(110)-oriented Ni5Fe surface [Pmmm, no. 47], thickness t = 8.0 Å
functional: GGA-PBEsol
avg. NN distance r_NN: 2.423 Å
z_max − z_min of the slab's atomic positions: 6.058 Å
shortest interatomic distance: 2.413 Å

Pd2RbF5 [Imma, no. 74]
functional: HISS
electronic DOS in a window of about ±0.4 eV centered on the Fermi energy: 0.004 states/eV per atom

Al2MnV, (110) slab, approximately 12 Å thick, with Si on the outermost Al sites
functional: r²SCAN
remark: doubtful
electronic DOS in a window of about ±0.2 eV centered on the Fermi energy: 0.372 states/eV per atom
spin polarization P close to the Fermi level: -20.10 %
largest local spin magnetic moment μ_spin: 3.317 μB

Ir8Hf [I4/mmm, no. 139]
functional: GGA-PBEsol
bulk modulus K: 343 GPa